{"formula": "V₃NbO₁₀", "sg": "No. 6", "xc": "rVV10", "enthalpy of formation [eV/atom]": -2.53}
{"formula": "NbTa₂CN₂", "sg": "No. 40", "xc": "r2SCAN+rVV10", "enthalpy of formation [eV/atom]": -1.07}
{"formula": "Cu₃RbO₂", "sg": "No. 164", "xc": "hybrid DFT (HSE06)", "enthalpy of formation [eV/atom]": -0.78}
{"formula": "MnNbTe₄", "sg": "No. 10", "xc": "hybrid DFT (HSE06)", "remark": "doubtful: it includes the strain energy of another functional's geometry", "enthalpy of formation [eV/atom]": -0.40}
{"formula": "Be₃Hg₂S₅", "sg": "No. 160", "xc": "hybrid DFT (HSE06)", "enthalpy of formation [eV/atom]": -0.66}
{"formula": "Cu₂PbSrO₂Te₂", "sg": "No. 156", "xc": "rVV10", "enthalpy of formation [eV/atom]": -0.99}
{"formula": "Ga₂InBAs₄", "sg": "No. 160", "xc": "r2SCAN-L", "remark": "doubtful: it includes the strain energy of another functional's geometry", "enthalpy of formation [eV/atom]": -0.11}
{"formula": "MoNb₃C₂N₂", "sg": "No. 25", "xc": "DFT-PBEsol", "enthalpy of formation [eV/atom]": -0.73}
{"formula": "Ba2Sr2Ti2Te3Se5", "sg": "P1", "xc": "PET-OMat-S (machine-learned potential)", "enthalpy of formation [eV/atom]": -1.50}
{"formula": "CdMg₂I₆", "sg": "No. 12", "xc": "PET-OMat-S+D3(BJ) (machine-learned potential)", "enthalpy of formation [eV/atom]": -1.20}
{"formula": "Al₃InTeSe₃", "sg": "No. 8", "xc": "rev-vdW-DF2", "enthalpy of formation [eV/atom]": -0.61}
{"formula": "Ti₂PbSrO₆", "sg": "No. 25", "xc": "DFT-PBEsol", "enthalpy of formation [eV/atom]": -2.84}
{"formula": "CdPb₄Te₂Se₃", "sg": "No. 8", "xc": "DFT (r2SCAN)", "enthalpy of formation [eV/atom]": -0.58}
{"formula": "Zn₃CdSe₃Te", "sg": "No. 156", "xc": "DFT (LDA)", "remark": "doubtful: it includes the strain energy of another functional's geometry", "enthalpy of formation [eV/atom]": -0.51}
{"formula": "TiAg₂Cs₂Se₄", "sg": "No. 21", "xc": "hybrid DFT (HSE06)", "remark": "doubtful: it includes the strain energy of another functional's geometry", "enthalpy of formation [eV/atom]": -1.09}
{"formula": "MoF₅ (molybdenum pentafluoride)", "sg": "No. 15", "xc": "r2SCAN+rVV10", "enthalpy of formation [eV/atom]": -2.65, "experiment": "MoF5 (monoclinic, C2/m): formation enthalpy -1387.4 kJ/mol, or -2.3966 eV/atom (298 K)"}
{"formula": "AuPdTi₄", "sg": "No. 65", "xc": "LAK", "remark": "doubtful: it includes the strain energy of another functional's geometry", "enthalpy of formation [eV/atom]": -0.33}
{"formula": "SrSbAs", "sg": "No. 63", "xc": "hybrid DFT (HSE06)", "remark": "doubtful: it includes the strain energy of another functional's geometry", "enthalpy of formation [eV/atom]": -0.78}
{"formula": "PbSnCu₄Te₆", "sg": "No. 8", "xc": "DFT-PBEsol", "enthalpy of formation [eV/atom]": -0.07}
{"formula": "CuRu₂W", "sg": "No. 63", "xc": "DFT-PBEsol", "enthalpy of formation [eV/atom]": 0.09}
{"formula": "SrY2O4", "sg": "Fd-3m", "xc": "DFT-PBEsol", "enthalpy of formation [eV/atom]": -3.40}
{"formula": "NaLa2TaO6", "sg": "P21/c", "xc": "AM05", "remark": "doubtful: it includes the strain energy of another functional's geometry", "enthalpy of formation [eV/atom]": -3.14}
{"formula": "Ga₂Cu₂SO₃", "sg": "No. 8", "xc": "DFT (LDA)", "enthalpy of formation [eV/atom]": -1.16}
{"formula": "Au₅Y", "sg": "No. 189", "xc": "PET-OMat-S (machine-learned potential)", "enthalpy of formation [eV/atom]": -0.46}